Computed values

According to HSE06+D3, an isolated sheet of ordered In$_{0.5}$Ga$_{0.5}$S$_{0.5}$Se$_{0.5}$ (P3m1, trigonal) (1 layer) has a calculated band gap of 2.29 eV.
At the PBEsol+SOC level, the thallium astatide (001) surface (Fm$\bar{3}$m, cubic) (7.0 Å film) shows a specific surface energy of 0.09 J m⁻².
At the SCAN+rVV10 level, Gd substituting for Y in YTaN2 (P63/mmc) (1 in 8) shows a DOS within ~0.4 eV of E$_{F}$ of 0.040 states/eV per atom, an electron spin polarization in an energy window around E$_{F}$ of 8.61 %, a net spin magnetisation per cell of 7.027 μB and a maximum local spin moment of 6.838 μB.
According to HISS, the (100) surface of AuSn (Pnma) (13.0 Å film) (remark: doubtful: it includes the strain energy of another functional's geometry) has a specific surface energy of 0.67 J m⁻².
According to rMS-RPBEl, HfIrAl2 (Cmcm) has a DOS within ~0.2 eV of E$_{F}$ of 0.439 states/eV per atom.
According to HSE, the PtNi$_{2}$Ga (100) surface (I$\bar{4}$m2, tetragonal) (7.5 Å film) has an E$_{vac}$ − E$_{F}$ of 4.84 eV.
At the GGA-PBEsol level, the Mg$_{2}$Sc$_{3}$Pd$_{4}$ (10$\bar{1}$0) surface (P$\bar{3}$m1, trigonal) (7.9 Å film) shows a specific surface energy of 1.41 J m⁻².
According to GGA-PBEsol, the Ta$_{3}$As (110) surface (I$\bar{4}$, tetragonal) (14.5 Å film) has a DOS within ~0.2 eV of E$_{F}$ of 0.721 states/eV per atom.
According to GGA-PBEsol, YInSnBr$_{6}$ (P312, trigonal) has a θ$_{D}$ from the mean sound velocity of 106.1 K.
At the PET-MAD-S 1.6 (machine-learned potential) level, LaAuCu$_{2}$ (Cmcm, orthorhombic) shows a ΔE$_{f}$ of -0.39 eV/atom.
According to r²SCAN+SOC, ScBiRu$_{2}$O$_{6}$ (R3, rhombohedral) (remark: doubtful: the average over energy may be far from the value at the Fermi level itself, and can even change the other way) has a DOS within ~0.4 eV of E$_{F}$ of 0.631 states/eV per atom.
According to r²SCAN, a neutral O vacancy in IrIn8O8 (I4/mmm) (34-atom cell, from the pure elements) has a ΔE$_{f}$ of 2.50 eV.
At the HSE level, LaAu$_{2}$In (P6$_{3}$/mmc, hexagonal) (remark: doubtful: it includes the strain energy of another functional's geometry) shows a ΔE$_{f}$ of -0.75 eV/atom.
According to AM05, the Sc$_{2}$RuCo (110) surface (Fm$\bar{3}$m, cubic) (4.4 Å film) has a DOS within ~0.2 eV of E$_{F}$ of 1.563 states/eV per atom, an electron spin polarization in an energy window around E$_{F}$ of -57.23 % and a maximum local spin moment of 0.755 μB.
According to GGA-PBEsol, Ta4WMo (P4/mmm) has a ΔE$_{f}$ of -0.11 eV/atom.
According to HSE, the (10-10) surface of In2Ga4As3Sb3 (P31m) (6.4 Å film) has a calculated band gap of 1.17 eV.